Computed values

| Crystal | Case | Method | Remark | net Rh GPC at 400 °C [atoms/nm²] |
|---|---|---|---|---|
| two-step (AB) thermal ALD of Rh on single-crystal Rh(111), A = RhH(PF₃)₄, B = (CH₃)₃CNH₂ | doses: 10 Pa for 2 s then 100 Pa for 10 s, with 5 s purges | a mean-field microkinetic model on RPBE//rev-vdW-DF2 (worse than guessing on published processes) | this model missed its lab check; no growth of Rh, with solid C favoured; that may be false, as this functional puts deposition too far uphill | 0.00 |